DFT-r2SCAN predicts that AlTa3(PO4)6 [R3] has a 11 component of the elastic stiffness tensor in Voigt notation of 212 GPa, a 12 component of the elastic stiffness tensor in Voigt notation of 80.8 GPa, a 13 component of the elastic stiffness tensor in Voigt notation of 78.5 GPa, a 33 component of the elastic stiffness tensor in Voigt notation of 83.8 GPa, a 44 component of the elastic stiffness tensor in Voigt notation of 62.1 GPa and a 14 component of the elastic stiffness tensor in Voigt notation of -11.8 GPa.
DFT-r2SCAN gives Sr2Ag2TeSF2 [P4mm] a 11 component of the elastic stiffness tensor in Voigt notation of 109 GPa, a 12 component of the elastic stiffness tensor in Voigt notation of 30.4 GPa, a 13 component of the elastic stiffness tensor in Voigt notation of 43.8 GPa, a 33 component of the elastic stiffness tensor in Voigt notation of 71.9 GPa, a 44 component of the elastic stiffness tensor in Voigt notation of 31.2 GPa and a 66 component of the elastic stiffness tensor in Voigt notation of 23.1 GPa.